NiVO3 [P-1] by r2SCAN+U and HSE06 → static relative permittivity 17.2
SrB₄S₇ [Pmn2₁] by r2SCAN meta-GGA → static relative permittivity 10.8
C₅H₉DyN₂O₈ [C222₁] by r2SCAN and r2SCAN+rVV10 → static relative permittivity 6.0
AgIn₃Se₅ (silver indium selenide) [P1] by r2SCAN and r2SCAN+rVV10 → static relative permittivity 10.9
barium dodecahydro-closo-dodecaborate [P31c] by r2SCAN meta-GGA → static relative permittivity 4.3
BaLa₄Si₃O₁₃ [P6₃] by r2SCAN meta-GGA → static relative permittivity 20.3
HfZr2Ni4Sb4 [I-42m] by r2SCAN meta-GGA → static relative permittivity 21.6
Ba₂ScGaO₅ (barium scandium gallium oxide) [Imma] by r2SCAN meta-GGA → static relative permittivity 19.0
tetragonal barium peroxide by r2SCAN meta-GGA → static relative permittivity 14.0; vs measured: static permittivity 10.7 (298 K, at 2 MHz)
CdZnTe2 [P3m1] by r2SCAN and r2SCAN+rVV10 → static relative permittivity 10.2
CuGa2AsTe2 [I-4m2] by r2SCAN and r2SCAN+rVV10 → static relative permittivity 14.2
CuMo₂SbO₈ [C2/c] by r2SCAN meta-GGA → static relative permittivity 24.6
RbAs [P212121] by r2SCAN and r2SCAN+rVV10 → static relative permittivity 9.8
Nd(HF)(BF₄)₂F [P2₁/m] by r2SCAN meta-GGA → static relative permittivity 5.5
HgIn₄P₄S [R3m] by r2SCAN and r2SCAN+rVV10 → static relative permittivity 14.4
Zr3SnO8 [I-42m] by r2SCAN meta-GGA → static relative permittivity 65.3
BaAgBiSe3 [P21/m] by r2SCAN and r2SCAN+rVV10 → static relative permittivity 31.6
HgZnTe₂ (mercury zinc telluride) [Pmn2₁] by r2SCAN and r2SCAN+rVV10 → static relative permittivity 15.5
Sc2TeSe2 [Immm] by r2SCAN and r2SCAN+rVV10 → static relative permittivity 20.7
KTeOF₃ [P4₂/n] by r2SCAN meta-GGA → static relative permittivity 8.7
Mg3ZnTe4 [P-43m] by r2SCAN and r2SCAN+rVV10 → static relative permittivity 8.0
Ag₄CdGe₂S₇ [Cc] by r2SCAN meta-GGA → static relative permittivity 10.0
arsenic pentaselenide [Fdd2] by r2SCAN and r2SCAN+rVV10 → static relative permittivity 7.3
NaZr2(PO4)3 [R-3c] by r2SCAN meta-GGA → static relative permittivity 9.3
cesium platinum iodide [Fm3̄m] by r2SCAN and r2SCAN+rVV10 → static relative permittivity 7.4
BaAg2SiTe2Se2 [C2] by r2SCAN and r2SCAN+rVV10 → static relative permittivity 17.1
Eu(SO₄)(OH) [P2₁/c] by r2SCAN and HSE06 → static relative permittivity 11.0
Pr₂O₂(CN₂) [P3̄m1] by r2SCAN meta-GGA → static relative permittivity 11.2
garnet-type calcium scandium germanate by r2SCAN meta-GGA → static relative permittivity 11.4
Mg15ZnO16 [P4/mmm] by r2SCAN meta-GGA → static relative permittivity 10.3
MgTi₂VO₆ (magnesium titanium vanadium oxide) [R3] by r2SCAN+U and HSE06 → static relative permittivity 25.8
RbBi₂Br₇ (rubidium bismuth bromide) [P1̄] by r2SCAN and r2SCAN+rVV10 → static relative permittivity 12.7